TaV3Cu2 (space group Amm2)
functional: DFT (r2SCAN)
mean interatomic distance between tantalum and its 14 nearest neighbouring atoms: 2.801 Å